Calculated properties

According to DD-PBE0, amorphous In-Ga-Zn oxide (In:Ga:Zn = 3:1:1) (remark: a learned potential made the glass) has an electronic dielectric constant of 3.85.